{"compound": "orthorhombic Rb2GeAs2", "space_group": "No. 72", "method": "PET-MAD-S 1.6 (machine-learned potential)", "bulk modulus B [GPa]": 21}
{"compound": "trigonal MoNbCSn", "space_group": "No. 164", "method": "PET-MAD-S 1.6 (machine-learned potential)", "bulk modulus B [GPa]": 147}